First-principles data

compound & case & theory & remark & result \\
\hline
free-standing (111) slab of cubic (Fm-3m) ZrO$_{2}$ with 4 cation layers & bare, held to its symmetry & HSE06 on r2SCAN+rVV10 geometries & this method missed its lab check; keeps its phase only while its symmetry is held; the k-mesh can miss a band edge & ionization energy (IE) from the bulk VBM to the mean vacuum level of the two faces 7.82 eV \\
a free-standing (112) film of 8 cation layers cut from tetragonal (P42/nmc) Hf0.5Zr0.5O2 & indexed on a 3.6 × 3.6 × 5.2 Å cell, Hf and Zr in alternate planes, with 1 × (O added as a peroxide) on each face per 37 Å² cell & HSE06 on r2SCAN+rVV10 geometries & not checked against measurements; the k-mesh can miss a band edge & ionisation potential averaged over the two faces 7.65 eV; EA (average of both surfaces) 2.31 eV; calculated band gap (counting any surface states) 5.34 eV \\
vacuum-separated HfO$_{2}$ (110) slab containing 6 cation planes and constructed from the tetragonal structure (space group P42/nmc) & indexed on a 3.6 × 3.6 × 5.2 Å cell, with 1 HF taken up on each face per 26 Å² cell & one-shot HSE06 on r2SCAN+rVV10 orbitals and geometries & this method missed its lab check; it may have no barrier to the lower form; sensitive to the arrangement of H; only metastable; the k-mesh can miss a band edge & ionization energy (IE) from the bulk VBM to the mean vacuum level of the two faces 8.91 eV \\
substrate-free alpha-Ga$_{2}$O$_{3}$ film (R$\bar{3}$c corundum) with (0001) orientation and 6 layers of cations & indexed on a 5.0 × 5.0 × 13.4 Å cell, with 1 HF taken up on each face per 22 Å² cell & r2SCAN+rVV10 & the same calculation in HSE06 missed its lab check; sensitive to the arrangement of H; the k-mesh can miss a band edge & ionization energy (IE) from the bulk VBM to the mean vacuum level of the two faces 9.77 eV \\
a free-standing (-111) film of 6 cation layers cut from monoclinic (P21/c) ZrO2 & bare, doped with 1 La for Zr and 1 interstitial H per 44 Å² cell, dopants in the middle layers & r2SCAN+rVV10 & not checked against measurements; the k-mesh can miss a band edge & ionisation potential referenced to the higher of the two faces' vacuum levels 6.83 eV; ionization energy of the surface with the lower vacuum level 6.25 eV; electron affinity of the surface with the higher vacuum level 3.48 eV; electron affinity χ at the face with the lower vacuum level 2.89 eV; calculated band gap (counting any surface states) 3.35 eV \\
a free-standing (10-10) film of 6 cation layers cut from wurtzite (P63mc) GaN & bare & one-shot HSE06 on r2SCAN+rVV10 orbitals and geometries & this method missed its lab check; the k-mesh can miss a band edge & ionization energy (IE) from the bulk VBM to the mean vacuum level of the two faces 6.60 eV \\
free-standing wurtzite (P6_3mc) ZnO(11$\bar{2}$0) slab with 10 cation layers & with 1 × (O replaced by NH) on each face per 29 Å² cell & r2SCAN+rVV10 & not checked against measurements; sensitive to the arrangement of H; the k-mesh can miss a band edge & ionisation potential averaged over the two faces 5.30 eV; EA (average of both surfaces) 3.94 eV; calculated band gap (counting any surface states) 1.37 eV \\
isolated slab with 6 metal-atom layers built from bulk ferroelectric Pca21 HfO$_{2}$ in the (100) orientation & polar axis c, 1×2 cell, bare, doped with 2 Gd for Hf and 1 O vacancy per 51 Å² cell, dopants in the outermost cation layer & r2SCAN+rVV10 & not checked against measurements; the doped film is only metastable; the k-mesh can miss a band edge; 4f levels left out & E$_{vac}$ − E$_{VBM}$ at the surface closest to the dopants 6.68 eV; ionisation energy of the far face 7.67 eV; electron affinity E$_{ea}$ of the film face nearer the dopant atoms 2.61 eV; depth of the conduction band minimum below the vacuum level of the far face 3.60 eV; calculated band gap (counting any surface states) 4.07 eV \\